Task: estimate the r2SCAN result for Mo$_3$B$_2$ (space group P4/mbm).
Answer: net magnetic moment μ 0.00 μB per atom

Q: What does optB86b-vdW give for orthorhombic Sr2Ge (space group Pnma)?
A: The net magnetic moment μ is 0.00 μB per atom.

Q: What does r2SCAN give for SrTc4As2 (space group Cmmm)?
A: The net magnetic moment μ is 0.00 μB per atom.

Task: estimate the r2SCAN result for Sc3AsS2 (space group C2/m).
Answer: net magnetic moment μ 0.00 μB per atom

Q: What does r²SCAN+U give for W$_3$Ni$_2$MgO$_{12}$ (space group P2/c)?
A: The net magnetic moment μ is 0.00 μB per atom.

Q: What does PBEsol give for Co$_2$Zr$_4$N (space group Fd$\bar{3}$m)?
A: The net magnetic moment μ is 0.00 μB per atom.

Q: What does PBEsol give for TiHf$_4$N$_4$ (space group I4/m)?
A: The net magnetic moment μ is 0.00 μB per atom.

Task: estimate the r2SCAN result for GaDy$_4$S$_2$ (space group Cmcm) (remark: 4f moments left out).
Answer: net magnetic moment μ 0.00 μB per atom

Task: estimate the r2SCAN result for Sc$_5$P$_3$ (space group P6$_3$/mcm) (remark: the magnetic order is undecided).
Answer: net magnetic moment μ 0.00 μB per atom

Task: estimate the r2SCAN result for ZnNi$_6$La$_{12}$ (space group Im$\bar{3}$).
Answer: net magnetic moment μ 0.00 μB per atom

Q: What does r2SCAN give for InAu$_4$Mg (space group Cmmm)?
A: The net magnetic moment μ is 0.00 μB per atom.

Task: estimate the HSEsol result for Pb7GeO16 (space group Immm).
Answer: net magnetic moment μ 0.00 μB per atom

Task: estimate the r2SCAN result for AlCoFe$_4$ (space group P4/mmm).
Answer: net magnetic moment μ 2.01 μB per atom

Q: What does r2SCAN give for Sn$_3$Hf$_5$C (space group P6$_3$/mcm)?
A: The net magnetic moment μ is 0.00 μB per atom.

Q: What does revTPSS give for CrYB$_4$ (space group Pbam)?
A: The net magnetic moment μ is 0.00 μB per atom.

Q: What does r²SCAN+U give for Mg2VWO6 (space group P1)?
A: The net magnetic moment μ is 0.30 μB per atom.

Task: estimate the r2SCAN result for Sn$_3$CoFe$_2$ (space group Cmmm).
Answer: net magnetic moment μ 1.11 μB per atom

Task: estimate the r2SCAN result for Hf2NbMn8Al (space group P3m1).
Answer: net magnetic moment μ 0.00 μB per atom

Q: What does r²SCAN+rVV10 give for fluorosulfuryl azide (space group Cc)?
A: The net magnetic moment μ is 0.00 μB per atom.

Q: What does r²SCAN+rVV10 give for P2-type sodium cobalt oxide?
A: The net magnetic moment μ is 0.00 μB per atom.

Q: What does r2SCAN give for sodium orthoplumbate (space group P$\bar{1}$)?
A: The net magnetic moment μ is 0.00 μB per atom.

Task: estimate the r²SCAN+rVV10 result for 1T-chromium diselenide.
Answer: net magnetic moment μ 0.77 μB per atom

Task: estimate the r2SCAN result for Gd3ONSe2 (space group C2/m) (remark: the magnetic order is undecided).
Answer: net magnetic moment μ 0.00 μB per atom

Task: estimate the r2SCAN result for D019 Mn3Ga (space group P63/mmc).
Answer: net magnetic moment μ 0.96 μB per atom
In experiments on it, the saturation moment per atom is 0.015 μB (Ni3Sn type (D0_19), 0 K, from saturation magnetization).